Simulation summary

Within r²SCAN, Rh$_4$RuCr$_3$ (space group I4/mmm) is found to have a maximum spin moment within an atomic sphere of 2.89 μ_B.

Within r²SCAN, Au$_3$Pt (space group P$\bar{6}$m2) is found to have a total DOS at the Fermi energy calculated with SOC of 0.40 per eV per atom.

C$_4$H$_8$Cl$_3$MnN (space group Cmc2$_1$) was studied in r2SCAN+rVV10, where its band gap pressure coefficient equals -130 meV/GPa, its calculated ∂E$_g$/∂(ln V) equals 2.29 eV, its calculated derivative of the smallest direct gap with respect to ln V equals 2.20 eV, its d ln M/d ln V equals 0.04 and its B equals 17.6 GPa.

HfU$_3$Sb$_5$ (space group P6$_3$/mcm) was studied in r2SCAN+rVV10, where its volume per atom equals 25.9 Å³ per atom.

Within r2SCAN+rVV10, NbSe2 (space group R-3m) is found to have an avg. Bader charge (Nb) of 1.59 e and an avg. Bader charge (Se) of -0.79 e.

Ti(IO3)4 (space group P-1) was studied in r²SCAN, where its second-order elastic constant C$_{24}$ equals 0.4 GPa, its second-order elastic constant C$_{25}$ equals 7.2 GPa, its second-order elastic constant C$_{26}$ equals 3.5 GPa, its second-order elastic constant C$_{34}$ equals 12.6 GPa, its second-order elastic constant C$_{35}$ equals 4.6 GPa and its second-order elastic constant C$_{36}$ equals 0.6 GPa.

Y4HfIr5 (space group P4/mmm) was studied in r²SCAN, where its avg. Bader charge (Y) equals 1.69 e, its avg. Bader charge (Hf) equals 1.83 e and its avg. Bader charge (Ir) equals -1.72 e.

Within r²SCAN, Ru$_3$Y$_2$Si$_5$ (space group Ibam) is found to have an E$_{form}$ of -0.89 eV atom⁻¹.

C23H30O9 (space group P1) was studied in r2SCAN + SOC, where its valence-band spin-splitting energy equals 0.00 meV and its energy separation of the spin-split conduction bands equals 0.00 meV.

KRhSe$_2$O$_8$ (space group R$\bar{3}$) was studied in r²SCAN, where its r²SCAN bandgap excluding SOC equals 2.24 eV.

Within r2SCAN+U, CaMnO2 (space group R-3m) is found to have an EFG V$_{zz}$ (Ca) of -0.96 ×10²¹ V/m², a calcium electric field gradient (EFG) asymmetry parameter of 0.01, a magnitude of e²qQ/h at the Ca site of 0.945 MHz, a highest nuclear quadrupole resonance frequency of calcium of 0.203 MHz, an EFG V$_{zz}$ (Mn) of 1.16 ×10²¹ V/m² and a manganese electric field gradient (EFG) asymmetry parameter of 0.13.

AlCsH$_5$As$_3$O$_{12}$ (space group Cc) was studied in r²SCAN, where its second-order elastic constant C$_{46}$ equals -3.4 GPa.